First-principles data

Calculations on the neutral Sr self-interstitial (Sr_{i}) in NiSrTeO6 [P312, #149] (pure-element reservoirs, 27-atom supercell) with r2SCAN (remark: doubtful: it includes the strain energy of another functional's geometry) yield an E_form of -2.8 eV.
Calculations on a neutral vacancy on the F sublattice (V_{F}) in CoBaF6 [R-3m, #166] (pure-element reservoirs, 32-atom supercell) with r²SCAN+rVV10 (remark: doubtful: it includes the strain energy of another functional's geometry) yield an E_form of 1.7 eV.
Calculations on a neutral vacancy on the Zn sublattice (V_{Zn}) in ZnMn2C [P63/mmc, #194] (pure-element reservoirs, 32-atom supercell) with PET-OMat-S (machine-learned potential) yield an E_form of 1.7 eV.
Calculations on a neutral vacancy on the Pd sublattice (V_{Pd}) (12-fold site) in Cu2Pd6Ge [P-62m, #189] (pure-element reservoirs, 27-atom supercell) with MACE-MPA-0 (machine-learned potential) yield an E_form of 1.1 eV.
With HSE06, we obtain for a neutral interstitial H atom (H_{i}) in Al3IrMg2 [R-3m, #166] (pure-element reservoirs, 24-atom supercell) (remark: doubtful: it includes the strain energy of another functional's geometry) an E_form of 0.5 eV.
With PET-MAD-S 1.6 (machine-learned potential), we obtain for a neutral vacancy on the Cu sublattice (V_{Cu}) in GaCuZr [F-43m, #216] (pure-element reservoirs, 48-atom supercell) an E_form of 0.5 eV.
Calculations on a neutral vacancy on the O sublattice (V_{O}) in OsBaTeO6 [P312, #149] (pure-element reservoirs, 27-atom supercell) with SevenNet-0 (machine-learned potential) yield an E_form of 2.6 eV.
With PBEsol, we obtain for a neutral Al antisite on the In site (Al_{In}) (site 5 of 5) in AlIn5P5As [Cm, #8] (pure-element reservoirs, 36-atom supercell) an E_form of -0.6 eV.
Calculations on a neutral vacancy on the As sublattice (V_{As}) (site 3 of 4) in BeAs2 [P21/c, #14] (48-site supercell, μ_As at the As-rich limit) with r²SCAN+rVV10 (remark: doubtful: it includes the strain energy of another functional's geometry) yield an E_form of 2.9 eV.
With rSCAN, we obtain for a neutral P antisite on the Ga site (P_{Ga}) (next to 1 N) in Al2Ga2NP3 [P3m1, #156] (pure-element reservoirs, 32-atom supercell) (remark: doubtful: it includes the strain energy of another functional's geometry) an E_form of 2.4 eV.
With HSE06, we obtain for a neutral Sr vacancy in SrMg8Zn4 [I4/mmm] (52-atom cell, from the pure elements) (remark: doubtful: it includes the strain energy of another functional's geometry) an E_form of 2.1 eV.
With PBEsol, we obtain for a neutral vacancy on the In sublattice (V_{In}) (next to 4 In and 8 Ti) in In3Ti5 [Cmmm, #65] (32-site supercell, μ_In at the In-rich limit) an E_form of 2.0 eV.